At the PBEsol on HSE06 geometries level, Mg on Al's site next to interstitial Cu in alpha-Al2O3 in R-3c (charge -1, spin 1/2, about C3 symmetry, nucleus: O with 4 Al at 1.81 to 2.00 Å, 4.38 Å from the atom with the most spin, mean of 3 alike) (remark: this charge is never the stable one) shows an isotropic part of the ¹⁷O hyperfine tensor of -18.9 MHz, an anisotropic ¹⁷O hyperfine coupling constant b (A∥ = a + 2b) of -0.61 MHz and a Voronoi atomic spin population ρ of 0.006 electrons.
At the r²SCAN+rVV10 level, tetragonal HfO<sub>2</sub> in P42/nmc with Y at 6.25% and Ce at 3.12% of the cation sites and O vacancies at 1.56% of the O sites for charge neutrality (unstressed, disorder represented by a single Hf<sub>29</sub>Y<sub>2</sub>CeO<sub>63</sub> quasirandom cell) (remark: not checked against measurements; the tetragonal cell is distorted, and is tetragonal only on average) shows a mean high-frequency relative permittivity of 4.77.
At the r2SCAN meta-GGA level, the O-S pair (interstitial O and S on Ru's site) in ruthenium in P6<sub>3</sub>/mmc (supercell of 96 sites, d<sub>pair</sub> = 2.07 Å, no host neighbors in common, CN(O–Ru) = 3) (remark: not checked against measurements; the interaction reaches far, so further shells and periodic images may matter) shows an E<sub>b</sub> (positive if bound) of 1.249 eV.
At the DFT (PBEsol) level, a 2-atom Ag cluster on monolayer MoSe2 (unreacted with the surface) (remark: the same calculation in r2SCAN+rVV10 missed its lab check) shows an energy of the heaped or upright form relative to the flat-lying form of 0.08 eV.
At the HSE06 hybrid DFT level, the Fe<sub>Ga</sub>–F<sub>i</sub> center in hexagonal gallium nitride (charge -1, spin 5/2, about Cs symmetry, nucleus: N with 3 Ga at 1.90 to 1.99 Å and 1 Fe at 2.04 Å, 2.04 Å from the atom with the most spin, mean of 2 alike) shows a smallest-magnitude principal value of the ¹⁴N hyperfine tensor of 4.14 MHz, an intermediate-magnitude principal value of the ¹⁴N hyperfine tensor of 4.60 MHz, a largest-magnitude principal value of the ¹⁴N hyperfine tensor of 8.41 MHz and a core-polarization contribution to the ¹⁴N isotropic hyperfine coupling constant of -1.45 MHz.
At the r2SCAN meta-GGA level, an O atom (bonded to 1 In and 2 Ga; 3.87 Å from the defect) at an O vacancy with one H 3.6 Å away (charge -1; as H on metal; the missing O was bonded to 3 In and 1 Ga; the metals nearest to the vacant site are Ga at 1.3 Å, In at 1.7 Å, In at 2.6 Å, In at 2.6 Å and In at 3.7 Å) in a-InGaO (In:Ga = 3:1) (remark: such values missed their lab check; a learned potential made the glass; metals trap two of the electrons, and in HSE06 such forms are almost never as stable as charge +1) shows a ¹⁷O quadrupolar coupling constant C_Q of 5.80 MHz and a η (EFG) of 0.29.
At the transition-state theory on HSE06-D3(BJ)//r²SCAN+rVV10 with a ωB97M-V cluster correction level, the reaction O-H* + O-GeBr3* → (O)2GeBr2* + HBr (later ligand exchange; following O-H* + GeBr4 → O-GeBr3* + HBr; the grafted Ge is bonded to one O of the surface) on amorphous SiO<sub>2</sub> surface with 4.1 OH groups per square nanometer (calculated in a cell of 1.45 square nanometers) (remark: r2SCAN+rVV10 missed its lab check on barriers; one patch of a glass that a learned potential made) shows a log₁₀ k at 100 °C (barrier crossing, k in s⁻¹) of -5.3, a log₁₀ k at 200 °C (barrier crossing, k in s⁻¹) of -1.7, a log₁₀ k at 300 °C (barrier crossing, k in s⁻¹) of 0.7 and a log₁₀ k at 400 °C (barrier crossing, k in s⁻¹) of 2.3.
According to r²SCAN+rVV10, the (11-20) face of 4H-SiC, initially bare, after uptake of 3.7 Cl per square nanometre (simulation cell with a 1.07 nm² cross-section parallel to the surface) (remark: from a provisional projection) has an average Si-C back-bond ICOHP before surface modification (bonds that stay intact, surface Si that receives 1 added Cl) of -8.46 eV and a final-state average ICOHP of the unbroken back bonds to C of surface Si atoms having 1 added Cl neighbors of -7.48 eV.
According to PBEsol on r²SCAN geometries, vacancy-assisted antimony migration in titanium silicon carbide in P6<sub>3</sub>/mmc (on the Si sublattice, in a pair with one Si vacancy) (remark: not checked against measurements) has an impurity–vacancy binding energy (positive if attractive) of 0.11 eV.
According to LC-ωPBE, Si dangling bond back-bonded to two Si and one O near the HfO<sub>2</sub>/Si(001) interface (0.4 Å into the Si from interface 1, the upper (001) face of Si against HfO2, total charge 0, reaction: Si• + H2S → Si-SH + H) (remark: one path at one site in one model; the bonds that change differ from those named; the released atom ends up bonded, not free; not checked against measurements) has an energy of the transition state with respect to the neutral dangling bond plus free H<sub>2</sub>S of 1.10 eV and an E<sub>FS</sub> relative to neutral DB + H<sub>2</sub>S(g) of 0.42 eV.
According to HSE06 ΔSCF, an O atom (bonded to 1 H at 0.96 Å, 1 Zn at 2.00 Å and 1 In at 2.29 Å; bonded to the added H; 6.0 Å into the amorphous InGaZn4O7 from the interface) at Sn on Zn's site with added H (charge +3; 6.2 Å into the amorphous InGaZn4O7 from the interface) in a stack of amorphous Al<sub>2</sub>O<sub>3</sub> film on amorphous InGaZn<sub>4</sub>O<sub>7</sub> (remark: atoms' shifts narrowly missed their lab check; one small model of the interface; includes a wider rearrangement of the stack) has a change in the same atom's O 1s binding energy on introducing the defect of 3.06 eV.
According to r²SCAN on HSE06 geometries, the In<sub>Hf</sub>–La<sub>Hf</sub> center in monoclinic hafnium oxide (charge -1, spin 1/2, about C1 symmetry, nucleus: O with 1 O at 2.12 Å and 3 Hf at 2.16 to 2.18 Å, with the most spin) (remark: this charge is never the stable one; in a test radical the isotropic part was over 25% off the all-electron value) has an isotropic part of the ¹⁷O hyperfine tensor of -93.6 MHz and an anisotropic ¹⁷O hyperfine coupling constant b (A∥ = a + 2b) of -76.3 MHz.
According to r²SCAN+rVV10//rev-vdW-DF2, SiH<sub>3</sub>CH<sub>3</sub> adsorbed on the CO-precovered Si-terminated NiSi<sub>2</sub>(111) surface (7.8 CO/nm²) (1.15 nm² of surface per periodic cell) (remark: the same calculation in rev-vdW-DF2 missed its lab check on clean surfaces; an adsorbed state may be short-lived; the layer has a lower arrangement that the search missed; the layer is metastable) has a ΔE<sub>ads</sub> (negative for stable adsorption) of -0.38 eV and a change in E<sub>ads</sub> with respect to the pristine surface (positive = less strongly bound) of -0.11 eV.
At the r2SCAN meta-GGA level, the Zn<sub>Mo</sub> defect in Mo<sub>3</sub>Al in Pm-3n shows a net Bader charge of zinc of -0.23 e, a Zn magnetic moment of 0 μB, an Ω<sub>rel</sub> of 0.6 Å³, a closest Zn-Mo contact of 2.55 Å and a closest Zn-Al contact of 2.73 Å.
According to r²SCAN+rVV10, a free-standing (111) film of 6 cation layers cut from polar orthorhombic (Pca21) HfO2 (polar axis c, with 1 × (OH⁻ added on the positive face and H⁺ added on the negative face), doped with 2 Gd for Hf and 1 O vacancy per 45 Å² cell, dopants in the outermost cation layer at the polarization's negative face) (remark: not checked against measurements; includes a lasting rearrangement of the host) has an average bond-vector distortion on doping, cation layer 1 counted from the P⁺ face of 0.00 Å, an average bond-vector distortion on doping, cation layer 2 counted from the P⁺ face of 0.00 Å, an average bond-vector distortion on doping, cation layer 3 counted from the P⁺ face of 0.01 Å, an average bond-vector distortion on doping, cation layer 4 counted from the P⁺ face of 0.02 Å, an average bond-vector distortion on doping, cation layer 5 counted from the P⁺ face of 0.12 Å and an average bond-vector distortion on doping, cation layer 6 counted from the P⁺ face of 0.66 Å.
At the ωB97X-D3(BJ) level, the vapor-phase conversion of TaI<sub>5</sub> and TiCl<sub>4</sub> into TaClI<sub>4</sub> and TiCl<sub>3</sub>I by exchange of ligands shows a Ta–Cl internuclear separation for the new bond in the first-listed product of 2.31 Å, a Ta–Cl Mayer bond order in the first product (new bond) of 1.17, a partial atomic charge (Hirshfeld) on Ta in product 1 of 0.38 e, a distance between the newly bonded Ti and I atoms in the second product of 2.50 Å, a Mayer bond order of the new Ti-I bond in the second product of 1.30 and a Hirshfeld charge on Ti in the second product of 0.36 e.
At the TASK level, Hf on Si's site near the interface of monoclinic HfO2(001) on amorphous SiO2 (1.6 Å into the amorphous SiO2 from interface 2, at a site bonded to 4 O) (remark: one site in one model; one charge is only metastable; includes a wider rearrangement of the stack; its depth differs with its charge; the same calculation in HSE06 missed its lab check) shows a trap level E<sub>t</sub>(+1/0) above E<sub>V</sub> of monoclinic HfO<sub>2</sub> of -0.15 eV.
At the r²SCAN ΔSCF on r²SCAN+rVV10 geometries level, a surface Cu atom (bonded to O, and to Cl of the adsorbate; 0.7 Å below the adsorbate-free surface's top heavy atom; Cu-O 1.88 Å, Cu-adsorbate Cl 2.23 Å) beside reacted Si(nPr)Cl3 (split into C3H7Cl2Si (on Cu and O) and Cl (on Cu)) on bare Cu2O(111) (coverage 0.81 per nm²) (remark: its lab check passed, but had no case like this; another termination may be more stable; the surface is metastable, as it has a lower form; includes a rearrangement of the slab; other products may be lower; less sure for a transition metal in a compound) shows a Cu 2p3/2 relative binding energy (substrate line set to zero) of 0.41 eV, a Cu 2p3/2 XPS shift due to initial-state effects, measured from the substrate's own peak of -0.25 eV and a final-state term of ΔE<sub>B</sub>(Cu 2p3/2) relative to the substrate peak of 0.66 eV.
At the ωB97X-D3(BJ) level, the gas-phase protolysis Sb(N(CH<sub>3</sub>)<sub>2</sub>)3 + HCl → Sb(N(CH<sub>3</sub>)<sub>2</sub>)2Cl + HN(CH<sub>3</sub>)<sub>2</sub> shows a Sb–Cl internuclear separation for the new bond in the first-listed product of 2.39 Å, a Sb–Cl Mayer bond order in the first product (new bond) of 0.91, a partial atomic charge (Hirshfeld) on Sb in product 1 of 0.47 e, a distance between the newly bonded H and N atoms in the second product of 1.01 Å and a Mayer bond order of the new H-N bond in the second product of 0.98.
According to DFT (PBEsol), the C<sub>i</sub>–Va<sub>Al</sub> center in zirconium trialuminide in I4/mmm (vacancy on the 4e Al site, in a hole beside the vacant site, D023 structure) (remark: not checked against measurements) has a formation energy relative to that of off-center C on Al's site, at the 4e Al site of -0.34 eV, a relative formation energy of C (most stable site = 0) under extreme Al-rich conditions, at which a native defect forms at no energy cost of 1.80 eV, a relative formation energy of C (most stable site = 0) under extreme Zr-rich conditions, at which a native defect forms at no energy cost of 0.93 eV and a formation energy above that of the most favorable C site, for chemical potentials at the middle of their allowed range of 1.36 eV.
At the r2SCAN meta-GGA level, hafnium nitride in Fm-3m (pure shear stress on the (110) plane in the [1-10] direction) shows a lowest Christoffel eigenvalue ρv² over all propagation directions at 7% shear strain of 102.7 GPa.
At the HSE06 on r²SCAN geometries level, an In atom (bonded to 6 O; 3.72 Å from the defect) at interstitial H (charge -1; as H on metal; nearest metals In at 1.7 Å, In at 1.8 Å, In at 2.7 Å, Zn at 3.4 Å and Zn at 3.6 Å) in a-InZnO (In:Zn = 5:1) (remark: such values missed their lab check, which had only other elements; a learned potential made the glass; usually not the lowest form at this charge) shows a C_Q (e²qQ/h) of ¹¹⁵In of -182 MHz.
According to r2SCAN meta-GGA, an In atom (bonded to 6 O; 3.80 Å from the defect) at an O vacancy (charge +2; the missing O was bonded to 3 In; nearest metals In at 2.1 Å, In at 2.5 Å, In at 2.8 Å, Zn at 3.0 Å and Zn at 3.3 Å) in a-InZnO (In:Zn = 2:1) (remark: such values missed their lab check, which had only other elements; a learned potential made the glass; includes a lasting rearrangement of the glass; the sign means little, as η is near 1) has a C_Q (e²qQ/h) of ¹¹⁵In of -174 MHz and a η (EFG) of 0.98.
According to LAK on r²SCAN geometries, a Zn atom (bonded to 4 O; 3.61 Å from the defect) at interstitial H (charge -1; as H on metal; nearest metals Zn at 1.7 Å, Zn at 1.9 Å, Zn at 2.5 Å, Zn at 2.8 Å and Zn at 3.1 Å) in amorphous In-Ga-Zn-O (In:Ga:Zn = 2:1:3) (remark: such values missed their lab check; a learned potential made the glass; usually not the lowest form at this charge; includes a lasting rearrangement of the glass; the sign means little, as η is near 1) has a ⁶⁷Zn NMR quadrupolar coupling parameter C_Q of 23.3 MHz.
According to PBEsol on r²SCAN geometries, vacancy-assisted chromium migration in vanadium nitride in P-6m2 (on the V sublattice, in a pair with one V vacancy) (remark: not checked against measurements) has an impurity–vacancy binding energy (positive if attractive) of 0.04 eV.
At the PBEsol on rescaled r²SCAN geometries level, the He<sub>i</sub> defect in dinickel silicide in Pnma (most stable site, He next to 2 Ni, host Ni displaced off the lattice sites, He taken from He gas) (remark: not checked against measurements) shows a heat of solution without zero-point correction of 4.72 eV and a solution energy including r2SCAN zero-point energy of 4.84 eV.
According to DFT (PBEsol), B3-type ZnO:Ge with cation-site occupancies of 2.08% Ge and 2.08% compensating vacancies (unstressed, disorder represented by a single Zn<sub>46</sub>GeO<sub>48</sub> quasirandom cell) (remark: not checked against measurements) has an a lattice parameter of 4.549 Å.
At the ωB97X-D3(BJ) level, the transition state of the gas-phase protolysis RuHF4 + H2 → RuH2F3 + HF (quartet path, step 1 of 2) shows an abs(ν<sub>imag</sub>) of 3056 cm⁻¹, a net charge of the first reactant fragment from Hirshfeld population analysis of -0.20 e and a N<sub>α</sub> − N<sub>β</sub> on the first reactant fragment of 2.44.
According to HSE06 hybrid DFT, the N<sub>O</sub>–Si<sub>La</sub> center in hexagonal lanthanum oxide (charge -1, spin 1/2, on the O site with 4 La at a mean 2.39 Å, about C1 symmetry, nucleus: O with 4 La at 2.32 to 2.42 Å, 4.61 Å from the atom with the most spin) (remark: this charge is never the stable one; the cell is far too small for this state) has an isotropic part of the ¹⁷O hyperfine tensor of -2.43 MHz, an anisotropic ¹⁷O hyperfine coupling constant b (A∥ = a + 2b) of -4.13 MHz, a ¹⁷O quadrupole coupling constant of 0.92 MHz, a quadrupole asymmetry parameter of 0.78, a Voronoi atomic spin population ρ of 0.079 electrons and a p-orbital spin population in the atom's PAW sphere of 0.016 electrons.
At the HSE06 hybrid DFT level, the Ti<sub>i</sub> defect in silicon-I (charge 0, spin 1, about C3v symmetry, nucleus: Si with 4 Si at 2.33 to 2.36 Å, 4.8 Å from the atom with the most spin, mean of 3 alike) (remark: the ground state is unsure; the isotropic part lacks core polarization) shows a ²⁹Si principal hyperfine coupling constant (smallest in magnitude) of -14.9 MHz, an intermediate-magnitude principal value of the ²⁹Si hyperfine tensor of -14.9 MHz and a ²⁹Si A-tensor eigenvalue of greatest magnitude of -16.3 MHz.
At the LAK on r²SCAN geometries level, an In atom (neighbours O at 2.10, 2.12, 2.20 and 2.22 Å; H at 1.83 Å; nearest metal In at 3.04 Å; 1.83 Å from the defect) at an O vacancy with one H 2.5 Å away (charge -1; as H on metal; the missing O was bonded to 3 In and 1 Zn; the metals nearest to the vacant site are In at 1.6 Å, In at 1.8 Å, Zn at 2.7 Å, In at 2.7 Å and In at 3.3 Å) in amorphous In-Ga-Zn-O (In:Ga:Zn = 5:1:3) (remark: such values missed their lab check, which had only other elements; a learned potential made the glass; metals trap two of the electrons, and in HSE06 such forms are almost never as stable as charge +1) shows a C_Q (e²qQ/h) of ¹¹⁵In of 267 MHz and a η (EFG) of 0.62.
At the RPBE on rescaled rev-vdW-DF2 geometries level, one Hf_Ti substitutional defect at 2.2 Å depth under the TiN(100) surface (remark: the same calculation in rev-vdW-DF2 missed its lab check on pure metals) shows an E<sub>sub</sub> (Hf replacing Ti, solid Hf and Ti as references) of 0.42 eV and an energy change on moving the impurity to this site from an equivalent site 4.2 Å below the surface of 0.23 eV.